interstitial oxygen in amorphous indium gallium zinc oxide (In:Ga:Zn = 1:1:4)
functional: DFT-r2SCAN
remark: a learned potential made the glass; not checked against measurements; it may sooner change its charge at some sites; a lower hop is often missed
standard deviation over sites of the lowest single-hop barrier (charge -2, the spare oxide ion moves on): 0.19 eV

interstitial hydrogen in amorphous indium tin zinc oxide (In:Sn:Zn = 3:1:2)
functional: DFT-r2SCAN
remark: a learned potential made the glass; not checked against measurements
SD over sites of the lowest one-hop proton transfer barrier to another O, charge state +1: 0.22 eV

F interstitial defect in amorphous In2O3
functional: HISS
remark: a learned potential made the glass; not checked against measurements; a lower hop is often missed; one hop doesn't show how mobile it is
std. dev. over sites of the minimum single-hop F migration energy, charge state -1: 0.40 eV

interstitial O in amorphous In-Ga oxide (In:Ga = 1:5)
functional: DD-PBE0
remark: a learned potential made the glass; not checked against measurements; it may sooner change its charge at most sites; a lower hop is often missed
standard deviation over sites of the lowest single-hop barrier (charge 0, the O-O bond passes to another pair of O): 0.20 eV

interstitial H in amorphous In-Al-Zn oxide (In:Al:Zn = 3:1:2)
functional: HISS
remark: a learned potential made the glass; not checked against measurements; in r2SCAN it would probably ionise first at some sites
SD over sites of the lowest one-hop barrier, H moving among the metal atoms, q = -1: 0.43 eV

interstitial fluorine in amorphous indium gallium zinc oxide (In:Ga:Zn = 2:3:1)
functional: DD-PBE0
remark: a learned potential made the glass; not checked against measurements; a lower hop is often missed; one hop doesn't show how mobile it is
std. dev. over sites of the minimum single-hop F migration energy, charge state -1: 0.39 eV

interstitial F in amorphous In-Zn oxide (In:Zn = 2:1)
functional: HISS
remark: a learned potential made the glass; not checked against measurements; a lower hop is often missed; one hop doesn't show how mobile it is
std. dev. over sites of the minimum single-hop F migration energy, charge state -1: 0.47 eV